{"formula": "V2IrNi2Si4", "sg": "P3m1", "xc": "AM05+SOC", "net magnetic moment μ [μB per atom]": 0.2}
{"formula": "Sr2CoGe", "sg": "R3m", "xc": "MACE-MPA-0 (machine-learned potential)", "GH [GPa]": 11.80, "VRH-averaged elastic modulus E [GPa]": 31.25, "single-crystal elastic constant C11 [GPa]": 61.23, "single-crystal elastic constant C12 [GPa]": 27.03, "single-crystal elastic constant C13 [GPa]": 14.39, "single-crystal elastic constant C33 [GPa]": 41.62}
{"formula": "C8H10", "sg": "Pbca", "case": "biaxially strained by -3% in the (100) plane", "xc": "HSE06+D3", "calculated smallest valence-to-conduction band gap at the same k-point [eV]": 7.146}
{"formula": "1:2 ordered perovskite Ba3MgTa2O9", "case": "pressure: 6 GPa", "xc": "HLE17", "remark": "doubtful", "mh* (harmonic average over directions) [m_e]": 1.494}
{"formula": "GeSn2Zn3O6", "sg": "P4mm", "case": "using the CdSn2Zn3O6 cell parameters", "xc": "HSE06", "calculated smallest valence-to-conduction band gap at the same k-point [eV]": 2.832}
{"formula": "V2Mn3CoPb2", "sg": "R3m", "xc": "MACE-MPA-0 (machine-learned potential)", "remark": "without LO-TO splitting", "maximum zone-center phonon frequency (no LO-TO splitting) [cm⁻¹]": 219}
{"formula": "MgAg5P", "sg": "P4/mmm", "xc": "PBEsol", "electronic density of states near the Fermi level (within about 0.2 eV) [states/eV per atom]": 0.333}
{"formula": "Mo3Pt5", "sg": "P4/mmm", "xc": "PBEsol", "electronic density of states near the Fermi level (within about 0.2 eV) [states/eV per atom]": 0.723}